Calculated properties

Co2Rh (space group I4/mmm), (103) slab | DFT-r2SCAN | workfunction 4.83 eV
Nb6NiCu (space group Pm-3), (312) slab | DFT-r2SCAN | workfunction 3.82 eV
Mo2NiB2 (space group P4/mbm), (310) slab, NSP calculation | DFT-r2SCAN | workfunction 4.51 eV
VPd6Ga (space group P4/mmm), (112) slab | DFT-r2SCAN | workfunction 4.73 eV
Hf2ZrNi9 (space group P-3m1), (10-10) slab, NSP calculation | DFT-PBEsol | workfunction 4.25 eV
ScTaN2 (space group P63/mmc), (10-11) slab | DFT-r2SCAN | workfunction 3.45 eV
Tl6IrO12 (space group R-3), (21-31) surface | DFT-r2SCAN | workfunction 5.78 eV
Sm2CrNiSi4 (space group Pmmn), (100) slab | DFT-r2SCAN | workfunction 4.11 eV
VCoRuSi (space group P4/nmm), (201) slab | DFT-r2SCAN | workfunction 4.76 eV
oP10-CrB4, (101) slab, NSP calculation | DFT-r2SCAN | workfunction 5.27 eV
ScNi (space group Pm-3m), (110) slab, NSP calculation | DFT-r2SCAN | workfunction 3.58 eV
HfTaCo2 (space group Fm-3m), (111) slab | DFT-r2SCAN | workfunction 3.14 eV
NiSi2 (space group Fm-3m), (331) slab, NSP calculation | DFT-r2SCAN | workfunction 4.80 eV [lab value: NiSi2 (Fm-3m): work function 5.03 eV]
TaNb4Ni4P4 (space group I4/m), (231) surface, no spin | DFT-r2SCAN | workfunction 4.39 eV
SrGe2 (space group P-3m1), (01-11) slab | DFT-r2SCAN | workfunction 3.72 eV
Sb2As2Se3 (space group R-3m), (10-17) slab | r2SCAN+D4 | workfunction 4.46 eV
LaMn2SiC (space group Cmcm), (100) slab | DFT-r2SCAN | workfunction 3.65 eV
LuRu3B2 (space group P6/mmm), (11-21) slab | DFT-r2SCAN | workfunction 4.31 eV
ZrCo3 (space group R-3m), (01-15) surface | DFT-r2SCAN | workfunction 4.02 eV
TaN (space group P-62m), (10-11) slab | DFT-r2SCAN | workfunction 4.01 eV [lab value: TaN (phase not stated): work function 4.3 eV (film, approximate, gate metal)]
MgVMo3N6 (space group P-6c2), (11-20) surface | DFT-r2SCAN | workfunction 3.79 eV
Fe3NbO6 (space group Cc), (010) slab | DFT-r2SCAN | workfunction 4.48 eV
MnFe2 (space group Fd-3m), (331) slab | DFT-r2SCAN | workfunction 3.95 eV
Mn2Fe3Ge3 (space group Cmcm), (110) slab | DFT-r2SCAN | workfunction 4.92 eV
MgCdAs8 (space group P-1), (1-10) slab | r2SCAN+rVV10 | workfunction 4.45 eV
ScFeGe (space group P-62m), (10-10) surface | DFT-r2SCAN | workfunction 3.13 eV
Zr4IrSi4 (space group C2/m), (31-1) slab | DFT-r2SCAN | workfunction 4.21 eV
TiNiGe (space group Pnma), (101) slab, NSP calculation | DFT-r2SCAN | workfunction 4.14 eV
Fe8Si (space group R-3), (5-4-13) slab | DFT-r2SCAN | workfunction 4.05 eV
VAs (space group P63/mmc), (110) slab | r2SCAN+rVV10 | workfunction 5.08 eV
Y9Fe4Ni2 (space group P-1), (111) slab | DFT-r2SCAN | workfunction 3.19 eV
Mn2CoZn (space group P42/mnm), (110) surface | DFT-r2SCAN | workfunction 3.95 eV